At the PBE+D3(BJ) level, an atomically thin sheet of Sn4TeS3Se4 (P3m1) (2-layer-thick film) shows an electron affinity χ of 5.26 eV. At the HSE06@PBE level, the (110) facet of fluorite SrF2 (Fm-3m) (10.0 Å thick film) shows an electron affinity χ of 0.74 eV. According to HSEsol, a sheet of BiSbTe3 has an electron affinity χ of 4.29 eV. At the SCAN level, the (010) facet of SiGe (Imm2) (6.5 Å layer with hydrogen surface passivation) shows an electron affinity χ of 3.80 eV. At the DFT-PBEsol level, the (11-20) facet of CuPt-type InGaP2 (4.0 Å thick film) shows an electron affinity χ of 3.73 eV. According to rev-vdW-DF2, a sheet of 3R-MoS2 (R3m) (3 layers) (remark: doubtful) has an electron affinity χ of 4.52 eV. In experiments on MoS2 (P63/mmc), the electron affinity is 4 eV. At the DFT-r2SCAN level, the (11-20) surface of YScInN3 (P3m1) (5.0 Å film) shows an electron affinity χ of 2.92 eV. At the DFT-PBE level, the (0001) facet of hexagonal diamond Sn (3.8 Å layer with hydrogen surface passivation) shows an electron affinity χ of 4.17 eV.